{"compound": "amorphous InGaZnO4 (cooled at 3 K/ps)", "system": "O atom (bonded to 2 In, 1 Ga and 1 Zn; to 2 In and 1 Ga without the defect; 2.67 Å from the defect) at interstitial H (charge -1; as a hydroxyl; nearest metals In at 2.5 Å, In at 2.5 Å, In at 2.7 Å, Zn at 2.8 Å and Zn at 2.8 Å)", "method": "LAK on r2SCAN geometries", "remark": "such values missed their lab check; a learned potential made the glass; it may ionize in a larger cell; metals trap two of the electrons, and in HSE06 such forms are almost never as stable as charge +1; includes a lasting rearrangement of the glass", "quadrupole coupling C_Q of ¹⁷O [MHz]": 3.88}
{"compound": "Gd-substituted wurtzite GaN (16.7% cation-site substitution)", "system": "stress-free, one quasi-random Ga40Gd8N48 cell", "method": "PBEsol", "remark": "not checked against measurements", "static permittivity perpendicular to c (at fixed strain)": 11.42, "static permittivity along c (at fixed strain)": 13.36}
{"compound": "alpha-quartz SiO2", "space_group": "P3221", "system": "substitutional Al impurity at the Si site (AlSi), net spin 2 μB at charge +1 and 1 μB at charge 0", "method": "HISS", "remark": "such values missed their lab check", "effective phonon energy (charge +1, along the +1/0 configuration coordinate) [meV]": 42, "relaxation energy (charge 0, from the geometry of charge +1) [eV]": 1.72, "Huang Rhys factor (charge 0, from the geometry of charge +1)": 29, "effective phonon energy (charge 0, along the +1/0 configuration coordinate) [meV]": 53, "emission width at 0 K (electron capture at charge +1) [eV]": 0.76}
{"compound": "c-ZrO2 (111) slab in vacuum (Fm-3m, 3 cation layers)", "system": "bare, held to its symmetry", "method": "r2SCAN+rVV10", "remark": "not checked against measurements", "energy of the crystal that it was cut from relative to the bulk monoclinic (P21/c) phase [meV per cation]": 138.1}
{"compound": "P2 adsorbed on RhAl(110) exposing both Al and Rh atoms", "method": "optB88-vdW//rev-vdW-DF2", "remark": "the same calculation in rev-vdW-DF2 missed its lab check; an adsorbate's atoms are at most weakly bonded to each other", "formation energy (against PH3(g) and H2(g)) [eV]": -1.92}
{"compound": "gas-phase reaction Rh(thd)(CO)2 + H2 → RhH(CO)2 + Hthd", "system": "thd: 2,2,6,6-tetramethyl-3,5-heptanedionato", "method": "transition-state theory on PBE0-D3(BJ)//ωB97M-V", "remark": "not checked against measurements; the saddle lies below the separated products; oxidative addition wasn't searched", "log10 of the rate per molecule in s⁻¹ under 100 Pa of the co-reactant (200 °C)": -7.6, "log10 of the rate per molecule in s⁻¹ under 100 Pa of the co-reactant (300 °C)": -5.5, "log10 of the rate per molecule in s⁻¹ under 100 Pa of the co-reactant (400 °C)": -4.0}
{"compound": "amorphous HfO2 surface bearing 6.7 OH groups per nm²", "system": "reaction O-H* + Hf(MeCp)2Me2 → O-Hf(MeCp)2Me* + CH4 (Hf(MeCp)2Me2 = dimethylbis(methylcyclopentadienyl)hafnium) at a full inhibitor layer of bis(dimethylamino)dimethylsilane (bound by SiMe2(NMe2)2 + H* → SiC4H12N* + C2H7N; 1.7 per nm²), less one molecule per cell,, 1.19 nm² cell, gas at 10 Pa", "method": "transition-state theory on r2SCAN+rVV10", "remark": "not checked against measurements; one patch of a glass that a learned potential made; with estimated vibrations", "log10 of the net rate per site in s⁻¹, ignoring competing reactions (150 °C)": -0.3, "log10 of the net rate per site in s⁻¹, ignoring competing reactions (250 °C)": -0.6, "log10 of the net rate per site in s⁻¹, ignoring competing reactions (350 °C)": -0.9}
{"compound": "Si-I", "system": "defect pair of C in an interstitial position and O in an interstitial position (C_i–O_i), in its lowest form at each charge", "method": "DD-r2SCAN", "transition level above valence band (+1/0) [eV]": 0.35, "pressure coefficient of the transition level's height above the valence band (+1/0) [meV/GPa]": -8, "pressure coefficient of the transition level's depth below the conduction band (+1/0) [meV/GPa]": -9}
{"compound": "pseudomorphic Rh film on monolayer MoS2", "method": "r2SCAN+rVV10", "remark": "this method missed its lab check on wetting", "energy per atom to add monolayer 1 from the unstrained bulk metal (negative if it wets) [eV]": 1.80, "energy per atom to add monolayer 2 from the unstrained bulk metal [eV]": 0.86, "energy per atom to add monolayer 3 from the unstrained bulk metal [eV]": 0.56, "change in surface energy from the first monolayer, against the bulk metal [J/m²]": 3.30, "binding energy per atom of the first monolayer against free atoms (positive if bound) [eV]": 3.99}
{"compound": "AbA AbA-stacked MoS2 bilayer at 0° twist", "system": "at +2% biaxial strain, sites lettered from the bottom, anions in capitals", "method": "LDA", "remark": "not checked against measurements", "energy relative to AbA BcB stacking [meV per unit cell]": 76.45, "interlayer spacing between the facing atomic planes [Å]": 3.649}
{"compound": "gas-phase dissociation GaMe(O2CH) → Ga(O2CH) + CH3", "method": "ωB97M-V//ωB97X-D3(BJ)", "remark": "not checked against measurements", "bond dissociation energy at 0 K [eV]": 1.00}
{"compound": "bare Ru(0001)", "system": "surface Ru atom (bonded to 9 Ru, and to 2 C of the adsorbate; level with the adsorbate-free surface's top heavy atom; one of 2 alike) beside the adsorbed product of the step aniline → NHPh* + H* (aniline dissociates at a bond to H), coverage 0.99 per nm²", "method": "r2SCAN+rVV10", "remark": "the product may have lower forms", "shortest bond length Ru-Ru [Å]": 2.58, "longest bond length Ru-Ru [Å]": 2.79, "shortest bond length Ru-C (to the adsorbate) [Å]": 2.14, "longest bond length Ru-C (to the adsorbate) [Å]": 2.49}